CuAu (P4/mmm, No. 123), CuAu-type (L1₀) structure
functional: DFT (r2SCAN)
net Bader charge of Au on the site with 8 Cu and 4 Au nearest neighbors: -0.34 e
net Bader charge of Cu on the site with 8 Au and 4 Cu nearest neighbors: 0.34 e

one Au interstitial in organosilicate glass (SiCOH) with one CH3 per Si, defect charge 0, ensemble average over cells
functional: DFT (r2SCAN)
remark: the glass is a bond-switching model; a saddle is unconfirmed
Bader atomic charge of Au at the TS of the hop: -0.32 e
total magnetisation at the diffusion saddle point: 1 μ_B
dNN(Au) at the migration transition state: 2.33 Å
saddle-point strain energy of the amorphous network during migration: 2.08 eV

ScAl (Pm-3m, No. 221), vacancy-assisted Au migration, substitutional on the Al site, paired with V_Al
functional: DFT (r2SCAN)
net atomic charge of Au from Bader analysis, lowest-energy state: -2.23 e
m_Au, lowest-energy state: 0 μ_B
relaxation volume in the lowest-energy state: -2.2 Å3
shortest Au-Sc distance in the lowest-energy state: 2.85 Å
shortest Au-Al distance in the lowest-energy state: 3.21 Å

Au_i in amorphous HfO2, defect charge +1, ensemble average over cells
functional: DFT (r2SCAN)
remark: a learned potential made the glass
QTAIM charge of Au at the start of migration: 0.41 e
total magnetization at the starting point of the migration path: 0.0 μ_B
NN distance of Au (initial state, IS, of the migration path): 2.02 Å
host strain energy at the start of the migration path: 1.05 eV

Au-atom interstitial in amorphous SiCN:H film material with hydrogen concentration of 39 at.%, charge state -1, ground-state site in each structural model, averaged over models
functional: DFT (r2SCAN)
remark: the glass is a bond-switching model
net atomic charge of Au from Bader analysis: -0.53 e
total magnetization: 0.0 μ_B

WC (P-6m2, No. 187), Au_i diffusion
functional: DFT (r2SCAN)
net atomic charge of Au from Bader analysis, lowest-energy state: -0.72 e
m_Au, lowest-energy state: 0 μ_B
relaxation volume in the lowest-energy state: 22.1 Å3
shortest Au-C distance in the lowest-energy state: 2.02 Å
shortest Au-W distance in the lowest-energy state: 2.37 Å

Au_i in amorphous Ru70Ta30, initially placed in the largest voids and relaxed, averaged over sites
functional: DFT (r2SCAN)
remark: a learned potential made the glass
net atomic charge of Au at its resting site from Bader analysis: -0.94 e
Bader volume of Au at its equilibrium site: 18.4 Å3
magnetic moment of Au at rest: 0 μ_B
equilibrium distance between Au and the closest atom: 2.61 Å

Au_Ru in a-Ru50Ti50, site-averaged
functional: DFT (r2SCAN)
remark: a learned potential made the glass
net atomic charge of Au from Bader analysis: -1.33 e
volume assigned to gold by Bader partitioning of the charge density: 21.7 Å3
on-site magnetic moment of Au: 0 μ_B
distance from Au to its nearest neighbor: 2.63 Å